Computed values

According to GGA-PBEsol, Ni$_{3}$Rh$_{2}$ in Immm has a longitudinal speed of sound in a polycrystal of 5.730 km/s, a transverse speed of sound in a polycrystal of 3.063 km/s and an elastic Debye temperature of 448.4 K. According to GGA-PBEsol, BaLi$_{2}$SSe$_{2}$SiTe in Cm has a longitudinal speed of sound in a polycrystal of 3.744 km/s, a transverse speed of sound in a polycrystal of 2.035 km/s and an elastic Debye temperature of 230.2 K. At the r²SCAN level, Ag$_{3}$Hf$_{3}$HgMg$_{2}$Ti$_{3}$ in Cmm2 shows a longitudinal speed of sound in a polycrystal of 4.178 km/s, a transverse speed of sound in a polycrystal of 2.279 km/s and an elastic Debye temperature of 282.8 K. At the GGA-PBEsol level, HfPd$_{4}$TiZr$_{6}$ in I4mm shows a longitudinal speed of sound in a polycrystal of 4.878 km/s, a transverse speed of sound in a polycrystal of 2.452 km/s and an elastic Debye temperature of 307.5 K. At the SevenNet-0 (machine-learned potential) level, CaCoH$_{6}$Na in F$\bar{4}$3m shows a longitudinal speed of sound in a polycrystal of 4.584 km/s, a transverse speed of sound in a polycrystal of 1.908 km/s and an elastic Debye temperature of 291.1 K. At the GGA-PBEsol level, HfO$_{4}$Zn$_{2}$ in Pbam shows a longitudinal speed of sound in a polycrystal of 5.734 km/s, a transverse speed of sound in a polycrystal of 2.799 km/s and an elastic Debye temperature of 413.3 K. At the GGA-PBEsol level, AgHg$_{2}$Pd$_{4}$ in Immm shows a longitudinal speed of sound in a polycrystal of 3.973 km/s, a transverse speed of sound in a polycrystal of 1.807 km/s and an elastic Debye temperature of 239.8 K. According to PET-OMat-S+D3(BJ) (machine-learned potential), Al4GaN3As2 in P1 has a longitudinal speed of sound in a polycrystal of 7.185 km/s, a transverse speed of sound in a polycrystal of 4.115 km/s and an elastic Debye temperature of 558.3 K.